Calculated properties

- CoSi [P213], Cl_{i}, P_Cl2 = 1 bar, solid solution only, compounds not considered: PBEsol on rescaled r²SCAN geometries (remark: not checked against measurements; the small cell strains the interstitial, raising its energy) log10 of the chlorine solubility (atoms per host atom) at 100 °C -116.8, log10 of the chlorine solubility (atoms per host atom) at 400 °C -67.0, log10 of the chlorine solubility (atoms per host atom) at 800 °C -43.8
- Ti2AlC [P63/mmc], interstitial Cl, under 1 bar of Cl2, if no compound forms: PBEsol on rescaled r²SCAN geometries (remark: not checked against measurements) log10 of the chlorine solubility (atoms per host atom) at 100 °C -13.5, log10 of the chlorine solubility (atoms per host atom) at 400 °C -9.8, log10 of the chlorine solubility (atoms per host atom) at 800 °C -8.0
- TiAl [P4/mmm], Cl_{i}, HCl and H2 partial pressures of 1 bar each, compound formation neglected: RPBE on rescaled r²SCAN geometries (remark: not checked against measurements; run without spin, though r2SCAN would give the crystal moments) log10 of the chlorine solubility (atoms per host atom) at 100 °C -49.1, log10 of the chlorine solubility (atoms per host atom) at 400 °C -29.6, log10 of the chlorine solubility (atoms per host atom) at 800 °C -20.5